Computed values

PET-OMat-S+D3(BJ) (machine-learned potential) gives the (010) surface of Te2As2S (C2/m) (7.7 Å film) a surface energy of 0.48 J/m2.